DFT results

1. YInN2 (space group R-3m): PBE hole effective mass (harmonic mean over directions) 0.630 m₀, modulus of rigidity (Hill average) 76.00 GPa, VRH-averaged elastic modulus E 195.4 GPa, C11 298.2 GPa, C12 95.18 GPa
2. SnSiO4 (space group #216): PBEsol (remark: doubtful) hole effective mass (harmonic mean over directions) 2.551 m₀
3. CuNa2LiTe2 (space group #187): r2SCAN+D3(BJ)-ATM (remark: doubtful) hole effective mass (harmonic mean over directions) 0.249 m₀
4. GaIn2P3 (space group #8): PBE hole effective mass (harmonic mean over directions) 0.152 m₀
5. SnPbCa2O6 (space group #87): PBE (remark: doubtful) hole effective mass (harmonic mean over directions) 2.085 m₀
6. NaBaZrBiO6 (space group F-43m), +0.5% biaxial strain in the (001) plane: vdW-DF-C09 (remark: doubtful) hole effective mass (harmonic mean over directions) 1.500 m₀
7. TiSi4C5 (space group R3m), -1% biaxial strain in the (0001) plane: PBEsol hole effective mass (harmonic mean over directions) 0.800 m₀, E_strain 3.551 meV atom⁻¹, mean in-plane stress (negative in compression) -5.305 GPa
8. Cu4ClI3 (space group Cm), at 0.5 GPa: PBEsol hole effective mass (harmonic mean over directions) 0.469 m₀
9. BaCd2P2 (space group P-3m1), -0.5% biaxial strain in the (11-20) plane: PBEsol hole effective mass (harmonic mean over directions) 0.144 m₀
10. Mo2S3Te, sheet, isotropic in-plane strain of +3%: PBEsol hole effective mass (harmonic mean over directions) 2.982 m₀, E_strain 23.31 meV atom⁻¹, average in-plane stress (tensile positive) 4.108 N/m
11. GeSi5 (space group #51), uniaxial strain ∥ [010]: -2.4%, transverse dimensions constant: PBEsol (remark: doubtful: the gap is so narrow that the bands may be inverted) hole effective mass (harmonic mean over directions) 0.201 m₀
12. Sn2Ge2SSe3 (space group #6), biaxial ε_∥ = +1.6%, (001) plane: rev-vdW-DF2 hole effective mass (harmonic mean over directions) 0.267 m₀, E_strain 2.854 meV atom⁻¹, mean in-plane stress (negative in compression) 1.180 GPa
13. mercuric sulfate (space group #216): PBEsol (remark: doubtful) hole effective mass (harmonic mean over directions) 5.958 m₀
14. CSiO4 (space group #164): r²SCAN (remark: doubtful) hole effective mass (harmonic mean over directions) 1.279 m₀
15. BaPbCrNbO6 (space group F-43m): r²SCAN (remark: doubtful) hole effective mass (harmonic mean over directions) 2.640 m₀
16. W4S7Te (space group #8), uniaxial strain ∥ [100]: +1.6%, transverse dimensions constant: PBE+D3(BJ) hole effective mass (harmonic mean over directions) 0.728 m₀, E_strain 3.136 meV atom⁻¹, longitudinal stress in uniaxial tension (+) or compression (−) 3.489 GPa
17. aluminium tantalate (space group #65): r²SCAN hole effective mass (harmonic mean over directions) 1.642 m₀
18. CaCH2O3Cl (space group C2/m): BLYP (remark: doubtful) hole effective mass (harmonic mean over directions) 2.721 m₀
19. Al2GaAs3 (space group #44): r2SCAN+rVV10 hole effective mass (harmonic mean over directions) 0.222 m₀
20. LiScBr4 (space group Cmmm): r²SCAN hole effective mass (harmonic mean over directions) 1.279 m₀
21. TaPb2ScO6 (space group #25), -2% axial strain in the [001] direction: PBE (remark: doubtful) hole effective mass (harmonic mean over directions) 0.576 m₀
22. Zr3PbO4H6 (space group #225), at 12 gigapascals: r2SCAN+rVV10 hole effective mass (harmonic mean over directions) 1.026 m₀
23. elpasolite ScKRb2F6 (space group #225): r²SCAN (remark: doubtful) hole effective mass (harmonic mean over directions) 5.779 m₀
24. Mo3WS8 (space group #187): optB88-vdW hole effective mass (harmonic mean over directions) 0.724 m₀